Calculated properties

[harmonic transition-state theory on r²SCAN+rVV10//rev-vdW-DF2] reaction [CH3][N]1[Si]2[N]([CH3])[C]12[CH3]* → cyclo[C(CH3)N(CH3)SiN(CH3)]* on Ru(10-11) (remark: the same calculation in rev-vdW-DF2 missed its lab check on barriers; the barrier may be far too high, as the path may not begin at the reactant's lowest pose; further bonds break past the saddle): log10 kb(300 °C) in s⁻¹, backward reaction = 7.9
[HSE06 on r²SCAN geometries] amorphous 1:1:4 indium-gallium-zinc oxide, Zn atom (neighbours O at 1.98, 2.02, 2.08 and 2.24 Å; nearest metal Zn at 2.96 Å; 1.9 Å from the defect) at an O vacancy (charge +1; the missing O was bonded to 3 Zn; nearest metals Zn at 1.9 Å, Zn at 1.9 Å, Zn at 2.5 Å, Zn at 3.0 Å and Zn at 3.0 Å) (remark: a learned potential made the glass; it may ionize in a larger cell; this form is never the stable one in HSE06): l = 0 component of the spin population in the atom's PAW augmentation sphere = 0.040 electrons, p component of the local spin magnetization in the PAW sphere = 0.031 electrons, on-site d spin population (PAW sphere) = 0.006 electrons
[HSE06] AlN, Ni substituting for Al, net spin 2 μB at charge -1 and 1 μB at charge -2: (1-/2-) defect level above the top of the valence band = 4.77 eV, (1-/2-) defect level below the bottom of the conduction band = 0.83 eV
[LC-ωPBE-D3(BJ)/SMD//B3LYP-D4] the aqueous cleavage of the Si-Ge bond of Si(GeH3)F2-GeH3 (a cluster model of SiGe) by HF2⁻, 3 further explicit waters, etchant at 1 mol/L, associative path (remark: this method missed its lab check; B3LYP-D4 and ωB97M-V disagree, so the saddle may be misplaced; ωB97M-V's barriers for Ge and SiGe are far above those from measured etch rates): overall free-energy barrier ΔG‡ (25 °C, largest climb from the reactants or any earlier minimum) = 63.6 kJ mol⁻¹, log₁₀(k_TST/s⁻¹) per bond (25 °C, [etchant] = 1 M) = 1.7
[r²SCAN on r²SCAN+rVV10 geometries] bare Cu(111), C atom (in CO; bonded to O, and to 3 Cu of the surface) of reacted Fe(CO)5 (split into C4FeO4 (on Cu) and CO (on Cu)), coverage 1.14 per nm² (remark: other products may be lower): Bader atomic charge q(C) in the electronic ground state = 0.73 e, q_Bader(C) with the core hole (hole charge included) = 0.04 e, adsorbate Bader electron gain in the core-hole state (overstates charge transfer) = 1.17
[optB88-vdW//rev-vdW-DF2] hP12-WB2 (P63/mmc) (remark: not checked against measurements): Gibbs free energy of formation at 200 °C (harmonic approximation) = -0.306 eV atom⁻¹, Gibbs free energy of formation at 300 °C (harmonic approximation) = -0.307 eV atom⁻¹, Gibbs free energy of formation at 400 °C (harmonic approximation) = -0.308 eV atom⁻¹
[HSE06 on r²SCAN+rVV10 geometries] wurtzite Al0.75Sc0.25N with Zn on 8.33% of the cation sites and Si on 8.33% of the cation sites, stress-free, one quasi-random Al28Sc12Si4Zn4N48 cell, lowest unconstrained path found for polarization reversal in 48 formula units: calculated band gap (at the transition state) = 3.4 eV
[optB88-vdW//rev-vdW-DF2] adlayer of AlF on the Al-terminated (110) surface of Al₃Ta, 1.4 nm² cell (remark: not checked against measurements): mean adsorption energy (per adsorbate, negative for favorable adsorption) at a surface density of 0.7 nm⁻² = -1.19 eV, mean adsorption energy (per adsorbate, negative for favorable adsorption) at a surface density of 10.8 nm⁻² = -1.75 eV